PBE+D3(BJ) run on ordered InSe0.5S0.5 [R3m, No. 160] (remark: without LO-TO splitting) finished: ω_max(Γ) = 261 cm-1